First-principles data

At the DFT (r2SCAN) level, a slab cut parallel to the (10-10) plane of Zr2HfC3 (slab thickness ca. 11 Å, Miller indices {211} in the underlying cubic lattice, Si substitution at the outermost C positions) shows a density of states N(E) averaged over approximately EF ± 0.2 eV of 0.351 states/eV per atom. According to DFT (PBEsol), neutral antisite carbon on the germanium sublattice (CGe) (site 1 of 4) in Ge2Si3C2 in Cm, No. 8 (42 atoms per supercell, pure elements as reference) has an E_form of -1.08 eV. According to hybrid DFT (HSE06), a slab cut parallel to the (010) plane of Cu2Mg2Ca (roughly 9 angstroms thick, using the ordered phase's crystallographic axes, outermost magnesium atoms replaced by cadmium) (remark: doubtful) has a density of states N(E) averaged over approximately EF ± 0.2 eV of 0.410 states/eV per atom. At the optB88-vdW level, a slab cut parallel to the (001) plane of Cu5Ag4 (slab thickness ca. 12 Å, Miller indices {531} in the underlying cubic lattice, Al substitution at the outermost Ag positions) shows an electron work function of 4.41 eV. At the DFT (r2SCAN) level, a copper substitutional on zinc (CuZn) (next to 4 Se) in Zn4SSe3 in P-4m2, No. 115 (substituted fraction x = 1/16) shows a ΔE_sub of 1.71 eV. At the DFT (PBEsol) level, AuCuK2Cl2Br4 in I4/mmm, No. 139 (remark: doubtful: two programs disagree under PBEsol) shows a computed E_gap of 0.25 eV. At the DFT (PBEsol) level, neutral antisite arsenic on the antimony sublattice (AsSb) (site 2 of 3) in Al5As2Sb3 in R3m, No. 160 (supercell size: 40 atoms) shows a computed width of the largest electronic gap close to EF of 0.573 eV and a computed energy gap between occupied and unoccupied states of 0.573 eV. At the DFT (r2SCAN) level, a vanadium substitutional on tungsten in CrW in Pm-3m, No. 221 (V doping level: 12.5%) shows a lattice parameter a of 2.999 Å, a mean dopant–neighbour distance over the 8 closest atoms of 2.582 Å and an atomic volume change ΔΩ/Ω0 of -1.153 %. According to PET-OMat-S (machine-learned potential), the (001) surface plane of W5Ta6Ti in Immm, No. 71 (film thickness 13.6 Å) has a γ_surf of 2.68 J m-2. At the OFR2 level, Cu4Au2Pt in I4/mmm, No. 139 shows a density of states N(E) averaged over approximately EF ± 0.4 eV of 0.335 states/eV per atom. According to OFR2, TaTiW4Re8 in Amm2 (remark: doubtful: it includes the strain energy of another functional's geometry) has a ΔH_mix relative to TiW2Re4 (I4mm) and TaW2Re4 (I4mm) of -4.019 meV atom⁻¹. At the DFT (LDA) level, Co5Cu2 in R-3m shows a density of states N(E) averaged over approximately EF ± 0.2 eV of 1.001 states/eV per atom, a spin polarization around the Fermi energy of -64.61 % and a largest atomic spin magnetic moment of 1.575 μB. At the MS1 level, a 2D slab of MoTiSe4 in C2/m, No. 12 (2L) shows a computed E_gap of 0.00 eV. According to r²SCAN+D3(BJ)-ATM, the (100) surface plane of Pd2Pt2Sr2P3 in I-4m2, No. 119 (film thickness 8.3 Å) has a density of states N(E) averaged over approximately EF ± 0.2 eV of 0.422 states/eV per atom. According to HISS, a neutral copper vacancy defect (VCu) in CuLi5O4 in C2/m, No. 12 (supercell size: 40 atoms) (remark: doubtful) has a computed width of the largest electronic gap close to EF of 1.409 eV. At the WC level, an arsenic substitutional on phosphorus (AsP) in Pd5CrP in P4/mmm, No. 123 (substituted fraction x = 1/4) shows a density of states N(E) averaged over approximately EF ± 0.4 eV of 0.689 states/eV per atom, a spin polarization around the Fermi energy of 70.76 %, a net magnetic moment of the simulation cell (spin only) of 13.72 μB and a largest atomic spin magnetic moment of 3.395 μB. At the EAM (force field) level, CoAl7Pd4 in Fd-3m, No. 227 (dopants far apart) shows a pairwise interaction energy ΔE_int (positive = repulsive) of 0.009 eV. According to MACE-MPA-0 (machine-learned potential), the (110) surface plane of Rh3MnHf4 in P4/mmm, No. 123 (film thickness 4.5 Å) has a γ_surf of 1.58 J m-2. According to DFT (r2SCAN), an iron substitutional on nickel (FeNi) in nickel orthosilicate spinel (substituted fraction x = 1/8) has a ΔE_sub of -0.14 eV. At the r²SCAN-L level, an iodine substitutional on bromine (IBr) in OsCs2Cl5Br in I4mm, No. 107 (substituted fraction x = 1/4) (remark: doubtful: it includes the strain energy of another functional's geometry) shows a ΔE_sub of 0.50 eV. According to DFT (PBEsol), the (010) surface plane of Sn4Co in Ccce, No. 68 (film thickness 23.0 Å) (remark: doubtful) has a density of states N(E) averaged over approximately EF ± 0.2 eV of 0.390 states/eV per atom. According to DFT (PBEsol), a slab cut parallel to the (010) plane of Al2Ga3NP4 (roughly 8 angstroms thick, using the ordered phase's crystallographic axes, outermost phosphorus atoms replaced by antimony) has an electron affinity of 3.89 eV. At the DFT (PBEsol) level, Sc8C4Sb2AsP in Imm2 shows a mass density of 4.746 g/cm3, a nearest-neighbor distance averaged over all atoms of 2.433 Å, a lattice parameter a of 3.377 Å, a unit-cell parameter b of 26.98 Å, a length of lattice vector c of 5.815 Å and an As–neighbour distance averaged over the 6 closest atoms of 2.748 Å. According to hybrid DFT (HSE06), the (001) surface plane of Ni4Pt5 in C2/m, No. 12 (film thickness 7.6 Å) has an electron work function of 4.73 eV. At the MACE-MPA-0 (machine-learned potential) level, the (010) surface of MoNiB2 in P21/m (4.5 Å film) shows a γ_surf of 2.98 J m-2. According to DFT (r2SCAN), Mo3W2ZrN6 in P312, No. 149 has a density of states N(E) averaged over approximately EF ± 0.4 eV of 0.435 states/eV per atom. At the hybrid DFT (HSE06) level, a nitrogen substitutional on oxygen (NO) (site 2 of 2) in Bi2ScLaO6 in R3, No. 146 (substituted fraction x = 1/24) shows a ΔE_sub of 4.51 eV. At the TM level, a neutral carbon vacancy defect (VC) (next to 2 C) in GeSi8C3 in Pmm2, No. 25 (supercell size: 48 atoms) shows a density of states N(E) averaged over approximately EF ± 0.4 eV of 0.263 states/eV per atom. At the DFT (r2SCAN) level, SnSiO3 in R-3 shows a lattice parameter a of 4.698 Å and a length of lattice vector c of 22.34 Å. At the DFT (r2SCAN) level, an indium substitutional on rhodium (In_Rh) in L10 RhV (substituted fraction x = 1/16) shows a ΔE_sub of 0.89 eV. At the r²SCAN+D3(BJ) level, a phosphorus substitutional on sulfur (PS) (site 4 of 6) in SnHfS3Se in P3m1, No. 156 (substituted fraction x = 1/18) shows a lattice parameter a of 3.698 Å, a length of lattice vector c of 23.93 Å, a mean dopant–neighbour distance over the 3 closest atoms of 2.569 Å and an atomic volume change ΔΩ/Ω0 of -0.028 %. According to DFT (PBEsol), the (010) surface plane of Cd2MgS3 in Cmc21, No. 36 (film thickness 10.6 Å) has an electron affinity of 4.18 eV.